Computed values

Task: estimate the rev-vdW-DF2 result for Ir(CH2CHCH2)2(CH2CHCH)* on Ir(100).
Answer: net adsorbate charge (Bader partitioning of the electron density) -0.20 e, adsorption-induced work function shift Δφ for a surface area of 1.86 nm² per adsorbate -0.83 eV and largest harmonic frequency of the adsorbed species 3088 1/cm

Task: estimate the rev-vdW-DF2 result for CH3* on N(CH3)2-precovered Mo(321), 3.6 N(CH3)2 nm⁻² (1.11 nm² cell).
Answer: net adsorbate charge (Bader partitioning of the electron density) -0.57 e, ΔWF on adsorption -0.08 eV and largest harmonic frequency of the adsorbed species 2793 1/cm

Q: What does rev-vdW-DF2 give for Rh(EtCp)(cod) adsorbed on Rh(111) precovered with 5.7 NH per nm² (1.57 nm² cell, cod: 1,5-cyclooctadiene)?
A: The net adsorbate charge (Bader partitioning of the electron density) is -0.02 e, the ΔWF on adsorption is -0.05 eV and the largest harmonic frequency of the adsorbed species is 3141 1/cm.